Computed values

When Y2ScGaO6 (R-3) is calculated with r2SCAN, the formation energy per atom is -3.4 eV atom⁻¹.

When triclinic AuBiS (P1) is calculated with r2SCAN (remark: doubtful: the cell's symmetry or starting geometry may have kept it from a lower structure), the formation energy per atom is 0.0 eV atom⁻¹.

We ran SevenNet-l3i5 (machine-learned potential) on monoclinic CrPdAu6 (C2/m) and found that its formation energy per atom is 0.0 eV atom⁻¹.

We ran SevenNet-l3i5 (machine-learned potential) on L12 MnPt3 and found that its formation energy per atom is -0.4 eV atom⁻¹.

When 1T-PtSe2 (P-3m1) is calculated with RPA@r2SCAN, the formation energy per atom is -0.4 eV atom⁻¹.

When tetragonal Ti3Ru5 (P4/mmm) is calculated with PBEsol, the formation energy per atom is -0.4 eV atom⁻¹.

When C12H4P2Se2 (P-1) is calculated with r2SCAN+D3(BJ), the formation energy per atom is 0.4 eV atom⁻¹.

We ran PBEsol on monoclinic SbGa3S4Te2 (Cm) and found that its formation energy per atom is -0.4 eV atom⁻¹.

We ran PBEsol on orthorhombic Mn5CoIn6 (Immm) and found that its formation energy per atom is 0.2 eV atom⁻¹.

When trigonal CsGeO6Cl (P312) is calculated with r2SCAN (remark: doubtful: two programs disagree under PBEsol), the formation energy per atom is -0.6 eV atom⁻¹.

We ran MACE-MPA-0 (machine-learned potential) on rhombohedral In2Ge3S3Te3 (R3m) (remark: doubtful: it includes the strain energy of another functional's geometry) and found that its formation energy per atom is -0.2 eV atom⁻¹.

We ran PET-OMAD-S (machine-learned potential) on Zr2RuPt3Si4 (P-4m2) and found that its formation energy per atom is -1.0 eV atom⁻¹.

When tetragonal Pd4Ir4Si3Ge (I4mm) is calculated with r2SCAN, the formation energy per atom is -0.5 eV atom⁻¹.

When tetragonal Y2ScBN4 (I-4m2) is calculated with PET-MAD-S 1.6 (machine-learned potential), the formation energy per atom is -1.1 eV atom⁻¹.

We ran r2SCAN on trigonal NiRh2Ge3 (P-3m1) and found that its formation energy per atom is -0.2 eV atom⁻¹.

When tetragonal Co5Al (P4/mmm) is calculated with BEEF-vdW (remark: doubtful: it includes the strain energy of another functional's geometry), the formation energy per atom is -0.1 eV atom⁻¹.

We ran PBEsol on orthorhombic Au2GaPb2 (Cmc21) and found that its formation energy per atom is 0.0 eV atom⁻¹.

We ran PET-OMat-S (machine-learned potential) on Cu3AsTe4 (Pm) and found that its formation energy per atom is 0.0 eV atom⁻¹.

We ran vdW-DF3-opt2 on monoclinic RbKGe2H6 (Pm) and found that its formation energy per atom is -0.2 eV atom⁻¹.

We ran PET-MAD-S 1.6+D3(BJ) (machine-learned potential) on monoclinic C6H18Si2S (C2/c) and found that its formation energy per atom is -0.3 eV atom⁻¹.

When Ni2AuCuIn2 (P-6m2) is calculated with HSE06, the formation energy per atom is 0.0 eV atom⁻¹.

We ran HSE06 on Ru7Ni (Fm-3m) (remark: doubtful: it includes the strain energy of another functional's geometry) and found that its formation energy per atom is 0.2 eV atom⁻¹.

We ran HSE06 on Mg2Cd2ZnS5 (P1) (P1 order with 50% unlike pairs) and found that its formation energy per atom is -1.1 eV atom⁻¹.

We ran HSE06 on rhombohedral Cd6Co (R-3) (remark: doubtful) and found that its formation energy per atom is 0.0 eV atom⁻¹.

We ran RPA@r2SCAN on trigonal TlGaSSe (P3m1) (remark: doubtful: it includes the strain energy of another functional's geometry) and found that its formation energy per atom is -0.4 eV atom⁻¹.

When orthorhombic Ag2CdGeS2Se2 (Fmm2) is calculated with HSE06, the formation energy per atom is -0.4 eV atom⁻¹.

When RbCd4Bi3 (P4/mmm) is calculated with r2SCAN+D3(BJ) (remark: doubtful: it includes the strain energy of another functional's geometry), the formation energy per atom is -0.1 eV atom⁻¹.

We ran r2SCAN on orthorhombic K2SiAsP (Ima2) and found that its formation energy per atom is -0.6 eV atom⁻¹.

We ran TM on tetragonal CsRbHgTe (P4222) and found that its formation energy per atom is -0.8 eV atom⁻¹.

When rhombohedral MgGe2 (R-3m) is calculated with r2SCAN, the formation energy per atom is 0.0 eV atom⁻¹.

We ran HSE06 on orthorhombic AlAsO4 (C2221) and found that its formation energy per atom is -2.1 eV atom⁻¹. In the lab, AlAsO4 (P3121) shows a formation enthalpy of -1431.1 kJ/mol (298.15 K).

We ran rMS-RPBEl on cubic Rb2CaHgF6 (Fm-3m) and found that its formation energy per atom is -2.6 eV atom⁻¹.